Calculations on ThB12 in Fm-3m with r2SCAN meta-GGA yield a ΔH_f of -0.26 eV atom⁻¹. Calculations on ordered Mg0.25Zn0.75Se in I-42m with AMSET without the carriers' screening of phonons (r2SCAN's bands fitted to HSE06's, with spin-orbit coupling) yield a ratio of POP to total scattering rate for electrons in the pristine crystal at T = 900 K of 96 %, an AMSET n-type PF_best/PF_worst at 900 K and the optimal doping for the best axis of 1.0, a maximum n-type power factor along the best axis at 900 K (AMSET) of 4.6 μW/(cm K²), a σ (AMSET, n_e = 10¹⁹ cm⁻³, T = 900 K) of 90 S/cm and an electron mobility at n = 10¹⁹ cm⁻³ and 900 K (AMSET) of 56 cm² V⁻¹ s⁻¹.